| Formula | Space group | Theory | Modulus of elasticity in shear [GPa] | Modulus of elasticity in tension [GPa] |
|---|---|---|---|---|
| Zr2HfSrN4 | R3m | DFT-r2SCAN | 143 | 350 |
| InOsLu2 | P4/mmm | r2SCAN+rVV10 | 57.1 | 144 |